crystal	system	method	d_N-Si (new bond, product state) [angstrom]
Si(100)-(2×1), with one NH2 and one H on each dimer, and every NH2 on the same side of the row	reaction Si-H* + aniline → Si-NHPh* + H2, 1.18 nm² cell	r2SCAN+rVV10	1.76
α-cristobalite SiO2(101) with 4.9 Si-H per nm²	reaction Si-H* + aniline → Si-NHPh* + H2, 1.63 nm² cell	r2SCAN+rVV10	1.71